According to r2SCAN+rVV10 with HSE06 band edges, Hf3AlN(001) [Cmcm]/SrGa4O7(110) [C2/c] (remark: this method failed a lab check: a barrier's change between two metals on one substrate) has an Ec − EF at the interface of 0.0979 eV and an EF − Ev at the interface of 4.28 eV.
According to r2SCAN+rVV10 with HSE06 band edges, AlAs(100) [F-43m]/InAs(110) [F-43m] has a VBO (AlAs relative to InAs) of -0.638 eV and a CBO (AlAs relative to InAs) of 1.05 eV.
According to r2SCAN+rVV10, a Sb2S3(100) [Pnma]/Bi2Te3(0001) [R-3m] junction has a work of separation per unit area of 0.222 J m⁻², a minimum distance across the interface d_min of 3.62 Å and an interface dipole potential step ΔV of 0.0588 eV.
According to r2SCAN+rVV10, the ML HfSe2/CoSi2(111) interface has an unrelaxed interfacial cleavage energy of 0.526 J m⁻², an equilibrium interlayer distance deq of 2.66 Å, a contact work function of 5.18 eV and a vacuum-level shift ΔE_vac upon sheet adsorption of -0.320 eV.
At the r2SCAN+rVV10 with HSE06 band edges level, Fm-3m K2Se(111) on Fd-3m Ge(111) shows a VBO (K2Se relative to Ge) of -1.36 eV and a CBO (K2Se relative to Ge) of 0.933 eV.
According to r2SCAN+rVV10, a Ga2AsP(001) [P-4m2] [zincblende (100)]/SiO2(001) [I-42d] junction has a minimum distance across the interface d_min of 1.80 Å.
At the r2SCAN+rVV10 level, P63/mmc MnSb(10-11) on Cmcm ZrSi(111) shows a work of separation per unit area of 1.93 J m⁻², a minimum distance across the interface d_min of 2.32 Å and a Φ(MnSb) − Φ(ZrSi) of -0.717 eV.
At the DFT-r2SCAN level, AcCu2Al5 intermetallic in No. 71 shows a net spin moment of 0.00 μ_B/atom.
According to r2SCAN+rVV10 with HSE06 band edges, NdScO3(100) [Pnma]/Ge(110) [Fd-3m] (remark: 4f levels left out) has a VBO (NdScO3 relative to Ge) of -3.84 eV and a CBO (NdScO3 relative to Ge) of 1.60 eV.
According to r2SCAN+rVV10 with HSE06 band edges, RhF3(0001) [R-3c]/Ca3BN3(110) [P4/mmm] has a VBO (RhF3 relative to Ca3BN3) of -2.05 eV and a CBO (RhF3 relative to Ca3BN3) of -0.142 eV.
According to r2SCAN+rVV10, Pnma PtSi(011) on Cmcm Ta3N5(001) has a minimum distance across the interface d_min of 1.75 Å and an interface dipole potential step ΔV of 1.83 eV.
At the r2SCAN+rVV10 level, Fd-3m HfW2(100) on P42/nmc HfO2(100) (remark: this method failed a lab check: work of separation) shows a work of separation per unit area of 2.71 J m⁻².
At the r2SCAN+rVV10 level, a Zr9S2(110) [I41/amd]/NiSi2(110) [Fm-3m] junction shows a work of separation per unit area of 3.77 J m⁻², a minimum distance across the interface d_min of 2.55 Å and a Φ(Zr9S2) − Φ(NiSi2) of -1.29 eV.
At the r2SCAN+rVV10 level, a ZrAl3(001) [I4/mmm]/CoPt(001) [P4/mmm] junction shows a work of separation per unit area of 4.45 J m⁻², a minimum distance across the interface d_min of 2.41 Å and a Φ(ZrAl3) − Φ(CoPt) of -0.944 eV.
At the r2SCAN+rVV10 with HSE06 band edges level, BaO(100) [Fm-3m]/Zn3P2(001) [P42/nmc] shows a VBO (BaO relative to Zn3P2) of -3.07 eV and a CBO (BaO relative to Zn3P2) of -1.01 eV.
According to r2SCAN+rVV10 with HSE06 band edges, In(110) [I4/mmm]/SiC(110) [F-43m] (remark: this method failed a lab check: a barrier's change between two metals on one substrate) has an Ec − EF at the interface of 0.611 eV and an EF − Ev at the interface of 1.61 eV. In experiments on In on SiC (6H), the Schottky barrier for electrons is 0.84 eV (300 K, n-type, I-V).
According to r2SCAN+rVV10 with HSE06 band edges, Ba2Bi2O5(100) [P21/c]/SnS2(0001) [P-3m1] has a VBO (Ba2Bi2O5 relative to SnS2) of 1.53 eV and a CBO (Ba2Bi2O5 relative to SnS2) of 1.98 eV.
According to r2SCAN+rVV10, a Cu2CdSiTe4(001) [I-42m]/Cu2HgSiTe4(001) [I-42m] junction has a work of separation per unit area of 0.902 J m⁻², a minimum distance across the interface d_min of 2.56 Å and an interface dipole potential step ΔV of -0.00620 eV.
According to r2SCAN+rVV10, an Os(0001) [P63/mmc]/MnGa(001) [P4/mmm] junction, lattice match 3 has a work of separation per unit area of 4.90 J m⁻² and a minimum distance across the interface d_min of 2.52 Å.
According to r2SCAN+rVV10 with HSE06 band edges, ZnO(0001)A [P63mc]/InGaO3(0001) [P63/mmc] has a VBO (ZnO relative to InGaO3) of 0.672 eV and a CBO (ZnO relative to InGaO3) of -0.104 eV.
According to r2SCAN+rVV10, P42/mnm TaO2(100) on F-43m GaN(110) has a minimum distance across the interface d_min of 1.88 Å and an interface dipole potential step ΔV of 1.04 eV.
According to r2SCAN+rVV10 with HSE06 band edges, SrMg2As2(10-11) [P-3m1]/AgInS2(110) [I-42d] has a VBO (SrMg2As2 relative to AgInS2) of 0.910 eV and a CBO (SrMg2As2 relative to AgInS2) of 1.31 eV.
At the r2SCAN+rVV10 level, Fm-3m HfN(100) on F-43m CdTe(110) shows a minimum distance across the interface d_min of 2.89 Å and an interface dipole potential step ΔV of -2.68 eV.
According to r2SCAN+rVV10 with HSE06 band edges, NaBr(100) [Fm-3m]/SnO2(110) [P42/mnm] has a VBO (NaBr relative to SnO2) of 0.581 eV and a CBO (NaBr relative to SnO2) of 3.07 eV.